[HSE06@PBE] Al6P5As [P3m1], at 1 GPa: theoretical energy band gap = 1.96 eV
[DFT-LDA] PtRh [R-3m], +2.4% shear strain between [1-100] and [11-20]: theoretical energy band gap = 0.00 eV
[DFT (PBE)] NbTiN2 [P4/mmm], +3% shear strain between [110] and [001]: theoretical energy band gap = 0.00 eV
[HSE06@PBE] Ta2LiCsO6 [Fm-3m], at 2.5 GPa: theoretical energy band gap = 3.91 eV